Computed values

orthorhombic ordered Nb₀.₅Ta₁.₅Si (Fmm2, no. 42), on the lattice of HfTa3Si2; HSE06 hybrid DFT; electronic DOS in a window of about ±0.2 eV centered on the Fermi energy: 0.411 states/eV per atom
L12 Pt₃Sn (Pm-3m, no. 221), +2% biaxial strain in the (001) plane, other dimensions held; r2SCAN+SOC; electronic DOS in a window of about ±0.2 eV centered on the Fermi energy: 0.333 states/eV per atom; mean Fermi velocity ⟨vF⟩: 2.541 10⁵ m/s; ΔE vs. the undeformed cell: 18.02 meV atom⁻¹; average in-plane stress (tensile positive): 8.435 GPa
orthorhombic Pd₃Ga₂B (Pmm2, no. 25); HSE06 hybrid DFT; electronic DOS in a window of about ±0.2 eV centered on the Fermi energy: 0.270 states/eV per atom
hexagonal Ru₆GeSi₂ (P-6, no. 174); rSCAN; electronic DOS in a window of about ±0.2 eV centered on the Fermi energy: 0.666 states/eV per atom
hexagonal Ta₄Cr₃ (P6/mmm, no. 191), +3.6% uniaxial strain along [0001]; DFT-LDA; electronic DOS in a window of about ±0.2 eV centered on the Fermi energy: 0.861 states/eV per atom
rhombohedral Ag₂Ga₂SSe₃ (R3m, no. 160); optB86b-vdW; electronic DOS in a window of about ±0.2 eV centered on the Fermi energy: 0.647 states/eV per atom
hexagonal TiPdGe (P-62m, no. 189); HSE12+SOC; electronic DOS in a window of about ±0.2 eV centered on the Fermi energy: 0.182 states/eV per atom
trigonal MgScCu₂Ga₂ (P-3m1, no. 164); WC+SOC; electronic DOS in a window of about ±0.2 eV centered on the Fermi energy: 0.446 states/eV per atom
orthorhombic Y₂Ru₂Zn (Immm, no. 71), +3.6% shear strain between [010] and [100]; DFT (PBEsol); electronic DOS in a window of about ±0.2 eV centered on the Fermi energy: 0.844 states/eV per atom; ΔE vs. the undeformed cell: 3.483 meV atom⁻¹; shear stress component: 1.645 GPa
tetragonal TiAgGa (P4/nmm, no. 129); DFT (PBEsol); electronic DOS in a window of about ±0.2 eV centered on the Fermi energy: 0.672 states/eV per atom; G_Hill: 39.75 GPa; VRH Young's modulus: 107.5 GPa; C11: 195.1 GPa; C12: 61.98 GPa; C13: 104.2 GPa
gamma′-trinickel aluminide (Pm-3m, no. 221), +3.6% biaxial strain in the (110) plane, other dimensions held; WC; electronic DOS in a window of about ±0.2 eV centered on the Fermi energy: 0.973 states/eV per atom; mean Fermi velocity ⟨vF⟩: 2.245 10⁵ m/s
hexagonal PdIn (P6₃/mmc, no. 194); LDA (VWN); electronic DOS in a window of about ±0.2 eV centered on the Fermi energy: 0.368 states/eV per atom
Ba2SrCaAu (P4/mmm); optB86b-vdW; electronic DOS in a window of about ±0.2 eV centered on the Fermi energy: 0.852 states/eV per atom
tetragonal AgCu₂AuSn₂ (I4mm, no. 107), +5.4% shear strain between [110] and [001]; r2SCAN meta-GGA; electronic DOS in a window of about ±0.2 eV centered on the Fermi energy: 0.300 states/eV per atom; ΔE vs. the undeformed cell: 3.066 meV atom⁻¹; shear stress component: 0.898 GPa
hexagonal titanium monoselenide (P6₃/mmc, no. 194), +1% uniaxial strain along [0001]; r2SCAN meta-GGA; electronic DOS in a window of about ±0.2 eV centered on the Fermi energy: 0.588 states/eV per atom; mean Fermi velocity ⟨vF⟩: 2.440 10⁵ m/s; ΔE vs. the undeformed cell: 0.907 meV atom⁻¹; uniaxial stress σ (positive in tension): 1.894 GPa
trigonal SnVAsO₆ (P312, no. 149); DFT (PBEsol) (remark: not the ground state); electronic DOS in a window of about ±0.2 eV centered on the Fermi energy: 0.428 states/eV per atom; spin polarization near the Fermi level: 79.15 %; max. atomic spin moment ms: 1.219 Bohr magnetons
hexagonal LaAgSb (P-6m2, no. 187); rev-vdW-DF2; electronic DOS in a window of about ±0.2 eV centered on the Fermi energy: 0.813 states/eV per atom; mean Fermi velocity ⟨vF⟩: 3.228 10⁵ m/s
tetragonal Cs₂WOCl₅ (I4mm, no. 107); DFT (PBEsol); electronic DOS in a window of about ±0.2 eV centered on the Fermi energy: 0.460 states/eV per atom; G_Hill: 6.26 GPa; VRH Young's modulus: 15.92 GPa; C11: 19.36 GPa; C12: 6.32 GPa; C13: 8.49 GPa
tetragonal LaOs₂Si₂ (I4/mmm, no. 139); r2SCAN meta-GGA; electronic DOS in a window of about ±0.2 eV centered on the Fermi energy: 0.440 states/eV per atom; direction-averaged Drude plasma frequency: 4.197 eV; unscreened plasma energy in the basal plane: 3.398 eV; bare c-axis plasma frequency ωp,c: 5.454 eV; mean ρ0 × λ over crystal directions: 16.58 10⁻¹⁶ Ω m²; basal-plane resistivity scaling figure of merit (ρ0λ): 24.34 10⁻¹⁶ Ω m²
hexagonal YRuGa (P-62m, no. 189), on the lattice of ScRuGa; HISS; electronic DOS in a window of about ±0.2 eV centered on the Fermi energy: 0.396 states/eV per atom
RuAl (I41/amd), on the lattice of RuPt; WC; electronic DOS in a window of about ±0.2 eV centered on the Fermi energy: 1.149 states/eV per atom; mean Fermi velocity ⟨vF⟩: 2.837 10⁵ m/s
monoclinic La₄Pt (P2/m, no. 10); GAM; electronic DOS in a window of about ±0.2 eV centered on the Fermi energy: 2.331 states/eV per atom
cubic ZrRh₂Cu (Fm-3m, no. 225), on the lattice of NbRh2Cu; DFT-LDA; electronic DOS in a window of about ±0.2 eV centered on the Fermi energy: 0.847 states/eV per atom; mean Fermi velocity ⟨vF⟩: 2.700 10⁵ m/s
tetragonal Nb₂MoCo (P4/mmm, no. 123), +2.4% uniaxial strain along [001]; r2SCAN meta-GGA; electronic DOS in a window of about ±0.2 eV centered on the Fermi energy: 0.623 states/eV per atom; mean Fermi velocity ⟨vF⟩: 3.870 10⁵ m/s; spin polarization near the Fermi level: 49.00 %; max. atomic spin moment ms: 1.621 Bohr magnetons; ΔE vs. the undeformed cell: 7.107 meV atom⁻¹; uniaxial stress σ (positive in tension): 5.843 GPa